Calculated properties

At the DFT-HSE06 level, the (100) surface of Ru4Rh5 [I4/mmm] (8.0 Å film) (remark: doubtful: it includes the strain energy of another functional's geometry) shows a surface energy γ of 2.78 J m⁻². According to DFT-r2SCAN, a (100)-oriented Ca2Pt2Sn surface [Immm, no. 71] (4.4 Å thick film) has a surface energy γ of 0.94 J m⁻². According to HSE12, a (001)-oriented Mg5Rh6Cu surface [Immm, no. 71] (6.5 Å thick film) (remark: doubtful: it includes the strain energy of another functional's geometry) has a surface energy γ of 1.83 J m⁻². According to HISS, a (100)-oriented β-PtO2 surface (11.2 Å thick film) (remark: doubtful: it includes the strain energy of another functional's geometry) has a surface energy γ of 2.54 J m⁻². According to DFT-PBEsol, a (110)-oriented HoAu2In surface [Fm-3m, no. 225] (9.8 Å thick film) has a surface energy γ of 0.96 J m⁻². At the DFT-r2SCAN level, a (11-20)-oriented Zr2Se surface [P6_3/mmc, no. 194] (3.5 Å thick film) shows a surface energy γ of 1.43 J m⁻². According to PET-OMat-S (machine-learned potential), a (11-20)-oriented TlNiGaF6 surface [P312, no. 149] (5.2 Å thick film) has a surface energy γ of 0.41 J m⁻². According to r²SCAN+D4, a (010)-oriented Cs2Cd2OSe2 surface [C2/m, no. 12] (4.3 Å thick film) has a surface energy γ of 0.39 J m⁻². At the AM05 level, a (10-10)-oriented Rh2Ga2Ge surface [P-3m1, no. 164] (3.6 Å thick film) (remark: doubtful: it includes the strain energy of another functional's geometry) shows a surface energy γ of 1.72 J m⁻². According to DFT (LDA), the (11-20) surface of LaAgPb [P63mc] (9.7 Å film) (remark: doubtful: it includes the strain energy of another functional's geometry) has a surface energy γ of 1.14 J m⁻². According to MACE-MPA-0 (machine-learned potential), a (101)-oriented Ti3IrCo2 surface [P4/mmm, no. 123] (8.4 Å thick film) has a surface energy γ of 2.22 J m⁻². At the DFT-r2SCAN level, the (110) surface of ScAuCuGa [F-43m] (4.5 Å film) shows a surface energy γ of 1.23 J m⁻². At the DFT-HSE06 level, a (100)-oriented Ag8Cu surface [P-1, no. 2] (9.4 Å thick film) (remark: doubtful: it includes the strain energy of another functional's geometry) shows a surface energy γ of 0.94 J m⁻². According to DFT-r2SCAN, a (010)-oriented Bi3SbTe2 surface [C2/c, no. 15] (7.0 Å thick film) has a surface energy γ of 0.34 J m⁻². According to HISS, the (110) surface of Rh2NiAl3 [P4/mmm] (8.4 Å film) (remark: doubtful: it includes the strain energy of another functional's geometry) has a surface energy γ of 1.96 J m⁻². At the DFT-PBEsol level, a (100)-oriented Ta2NbMo5 surface [I4/mmm, no. 139] (4.5 Å thick film) shows a surface energy γ of 3.00 J m⁻². According to DFT-r2SCAN, a (10-11)-oriented CaMg6Zn6 surface [P6/mmm, no. 191] (12.6 Å thick film) has a surface energy γ of 0.91 J m⁻². At the PET-OMat-S (machine-learned potential) level, a (110)-oriented ScTiPd2 surface [P4/mmm, no. 123] (4.5 Å thick film) shows a surface energy γ of 1.19 J m⁻². According to HSEsol, a (010)-oriented BaCuBiSe3 surface [P2_1/m, no. 11] (4.2 Å thick film) (remark: doubtful: it includes the strain energy of another functional's geometry) has a surface energy γ of 0.40 J m⁻². According to DFT-HSE06, the (101) surface of CsRu2As2 [I4/mmm] (11.6 Å film) (remark: doubtful: it includes the strain energy of another functional's geometry) has a surface energy γ of 1.04 J m⁻². At the r²SCAN+D4 level, a (100)-oriented AgInS2 surface [Pmn2_1, no. 31] (8.2 Å thick film) shows a surface energy γ of 0.41 J m⁻². According to PET-OMAD-S (machine-learned potential), a (0001)-oriented V3Zn3Al surface [P6_3/m, no. 176] (8.7 Å thick film) has a surface energy γ of 1.70 J m⁻². According to DFT-r2SCAN, a (11-20)-oriented La2RuSi surface [R3m, no. 160] (6.3 Å thick film) has a surface energy γ of 0.96 J m⁻². At the MACE-MPA-0 (machine-learned potential) level, a (11-20)-oriented V6Mo surface [R-3, no. 148] (16.7 Å thick film) shows a surface energy γ of 2.94 J m⁻². At the PET-OMat-S (machine-learned potential) level, a (010)-oriented In2Al3P4Sb surface [Cm, no. 8] (8.2 Å thick film) shows a surface energy γ of 0.62 J m⁻². According to DFT-HSE06, the (100) surface of MnCoSn4 [I422] (9.6 Å film) (remark: doubtful: it includes the strain energy of another functional's geometry) has a surface energy γ of 0.72 J m⁻². At the r²SCAN+rVV10 level, a (101)-oriented scheelite-type LuVO4 surface (4.5 Å thick film) shows a surface energy γ of 1.02 J m⁻². According to DFT-PBEsol, the (100) surface of CaLa4Te5 [I4/mmm] (9.0 Å film) has a surface energy γ of 0.79 J m⁻². According to DFT (LDA), a (100)-oriented Cs3Rb2I5 surface [C2/m, no. 12] (15.3 Å thick film) (remark: doubtful: it includes the strain energy of another functional's geometry) has a surface energy γ of 0.26 J m⁻². According to DFT-HSE06, a (0001)-oriented Ni2Sn3 surface [R-3c, no. 167] (10.9 Å thick film) (remark: doubtful: it includes the strain energy of another functional's geometry) has a surface energy γ of 1.44 J m⁻². At the r²SCAN+SOC level, the (100) surface of BaSr8Ca4 [I4/m] (14.8 Å film) (remark: doubtful: it includes the strain energy of another functional's geometry) shows a surface energy γ of 0.46 J m⁻². Measurements on CaCO3 (R-3c) find a surface energy of 0.23 J/m² (single crystal, solid-vapour). According to HISS, the (001) surface of CaCO3 [P-1] (18.7 Å film) (remark: doubtful: it includes the strain energy of another functional's geometry) has a surface energy γ of 0.40 J m⁻².